Calculated properties

Calculations on the recoil ejection of F from the surface of initially bare cubic TaN(100), then modified (added F: 10.4 per nm²) (primary knock-on atom F in the topmost position, 1 F–Ta bond to the slab, directed along the normal toward vacuum, 0.77 nm² cell, 0 K) with DFT (r2SCAN) yield an initial length of the F–Ta bond to the surface of 1.87 Å, a pre-recoil Bader charge Q$_{B}$ of the F that receives the kick of -0.60 e and a mean Bader charge on the bonded Ta neighbors before the kick of 2.37 e.